Formula, Symmetry, Functional, Elastic tensor component C44 [GPa], Elastic tensor component C55 [GPa], Elastic tensor component C66 [GPa]
orthorhombic LaCo₂GaN, "Cmcm, No. 63", DFT-r2SCAN, 55.6, 87.4, 65.4